Calculated properties

At the HSE06 on r²SCAN geometries level, a Zn atom (with a share of the trapped electrons; neighbours O at 1.97, 1.98 and 1.99 Å; nearest metal In at 2.58 Å; 1.99 Å from the defect) at an O vacancy (charge 0; the missing O was bonded to 1 In, 1 Ga and 1 Zn; nearest metals In at 1.7 Å, Zn at 2.0 Å, Ga at 2.1 Å, Zn at 2.8 Å and Ga at 3.1 Å) in amorphous InGaZnO4 (cooled at 3 K/ps) (remark: such values missed their lab check; a learned potential made the glass; it may ionize in a larger cell) shows a quadrupole coupling C_Q of ⁶⁷Zn of 11.0 MHz and a field-gradient asymmetry η of 0.27.